Compound	Method	Remark	Result
W_Se point defect in suspended monolayer 2H-WSe2	r2SCAN+rVV10	-	stable defect charge q (E_F = midgap) 0.00 e
Ru_S point defect in suspended monolayer 2H-WS2	dielectric-dependent range-separated hybrid r2SCAN	-	stable defect charge q (E_F = midgap) 0.00 e; upper limit of the stable charge-state range 1 e; lowest thermodynamically stable charge state -1 e
Cl_S point defect in suspended monolayer 2H-MoS2	dielectric-dependent range-separated hybrid r2SCAN	a further charge may be stable	stable defect charge q (E_F = midgap) 1 e; upper limit of the stable charge-state range 1 e; lowest thermodynamically stable charge state -1 e
tin substituting for boron next to an adsorbed hydrogen atom in suspended monolayer h-BN	HSE	-	stable defect charge q (E_F = midgap) 0.00 e; upper limit of the stable charge-state range 0.00 e; lowest thermodynamically stable charge state -1 e